Computed values

With r²SCAN+D3(BJ)-ATM, we obtain for Ca2ThTe3S (Amm2) (remark: doubtful) a reciprocal of the direction-averaged inverse hole effective mass of 1.473 m_e.

Calculations on Sc3InY2N6 (Pmmm) with HSE06 yield a mass per unit volume of 5.590 g/cm3, a mean NN distance of 2.313 Å, an a-axis lattice constant of 3.298 Å, a b-axis length of 4.691 Å, a lattice parameter c of 9.822 Å and a ⟨d⟩ from the Y site to its 6 NNs of 2.342 Å.

With PET-OMat-S (machine-learned potential), we obtain for HfRuFeAl (F-43m, no. 216) a cell volume per atom of 14.6 Å³/atom.

With PBEsol, we obtain for wurtzite beryllia (P63mc, no. 186) ((10-10) in-plane biaxial strain of -1%) a calculated Eg^dir of 7.596 eV. Experiment gives unstrained BeO (P63mc) a band gap of 10.5 eV (300 K, average over anisotropy).

Calculations on CuAg3Ge2Se2Te4 (P1) with r2SCAN yield a largest normal-mode wavenumber at the simulation cell's Brillouin-zone center of 241.2 1/cm and an energy relative to the composition-weighted average of Ag2GeSeTe2 and Cu2GeSeTe2 in their Cmc21 forms of 3.800 meV/atom.

Calculations on BaRh2AsP (I4mm, no. 107) with PBEsol (remark: without LO-TO splitting) yield a highest-frequency Γ mode without LO–TO splitting of 344 1/cm.

Calculations on ZrFe3Co2 (Imm2, no. 44) with HSE06 yield a calculated VBM–CBM gap of 0.00 eV.

Calculations on Mg2TeS (Cm, no. 8) with r2SCAN yield a largest normal-mode wavenumber at the simulation cell's Brillouin-zone center of 335.4 1/cm and an energy relative to the composition-weighted average of MgTe and MgS in their F-43m forms of 35.76 meV/atom.

With r2SCAN, we obtain for MgHgSn2As4 (I-4, no. 82) a mass per unit volume of 5.639 g/cm3, a mean NN distance of 2.624 Å, an a-axis lattice constant of 6.120 Å, a lattice parameter c of 11.98 Å, an average distance from Hg to its 4 nearest neighbors of 2.663 Å and an average distance from Mg to its 4 nearest neighbors of 2.617 Å.

With SevenNet-l3i5 (machine-learned potential), we obtain for CrCo5 (P-62m, no. 189) a cell volume per atom of 10.6 Å³/atom.

With PET-MAD-S 1.6 (machine-learned potential), we obtain for LuInF4 (C2/c, no. 15) a G_VRH of 15.21 GPa, a VRH Young's modulus of 34.55 GPa, a Poisson's ratio (Hill) of 0.136, a longitudinal sound velocity vl (polycrystalline) of 2.526 km/s, a vt (polycrystal) of 1.640 km/s and a Debye temperature (elastic) of 204.7 K.

With r2SCAN, we obtain for In2ZrF6 (C2/m, no. 12) (uniaxial strain ε = +1% along [100]) (remark: without LO-TO splitting) a highest-frequency Γ mode without LO–TO splitting of 578 1/cm.

Calculations on Zr2ZnAl (P4/mmm, no. 123) with PBEsol yield a cell volume per atom of 18.2 Å³/atom.

With HSE06, we obtain for LaGa3Al (I4mm, no. 107) a lowest Γ-point phonon frequency excluding acoustic modes (imaginary reported as negative) of 68.12 1/cm.

With LDA, we obtain for InS (Pnnm) (remark: doubtful: it relaxed to a cell whose proportions differ from the given one's by over 8%) a calculated VBM–CBM gap of 0.66 eV. Measurements on it find a band gap of 2.07 eV (orthorhombic, 4.2 K).

With PBEsol, we obtain for Sr4Po3S (Pm-3m, no. 221) a cell volume per atom of 35.9 Å³/atom.

With rVV10, we obtain for As2OS2 (P1, no. 1) an incompressibility of 20 GPa.

Calculations on RbCl2F (P4/mmm, no. 123) (uniaxial strain ε = +0.5% along [100]) with B3LYP yield a lowest Γ-point phonon frequency excluding acoustic modes (imaginary reported as negative) of 57.18 1/cm.

With r2SCAN, we obtain for Nb2Rh4ZnHg (Cmmm, no. 65) a cell volume per atom of 15.3 Å³/atom.

With GFN1-xTB (tight binding), we obtain for InGa2BP4 (R3m, no. 160) (biaxially strained by +1% in the (0001) plane, cell otherwise fixed) (remark: without LO-TO splitting) a highest-frequency Γ mode without LO–TO splitting of 640 1/cm.

With PBEsol, we obtain for NaAlSe2 (I-42d) (remark: without LO-TO splitting) a highest-frequency Γ mode without LO–TO splitting of 377 1/cm.

With r2SCAN, we obtain for TiPtAl (P63/mmc, no. 194) (+2.4% [11-20] uniaxial strain, lateral dimensions fixed) an average DOS within approximately ±0.2 eV of the Fermi level of 0.624 states/eV per atom, a total energy per atom referenced to zero strain of 8.157 meV/atom and a stress along the uniaxial loading direction (positive for tension) of 6.887 GPa.

With PBEsol, we obtain for CoPdSi4 (R-3m) a formation energy of -0.45 eV/atom.

With PBEsol, we obtain for CdSiN2 (I-42d, no. 122) ((001) in-plane biaxial strain of +2.4%) a cell volume per atom of 11.9 Å³/atom.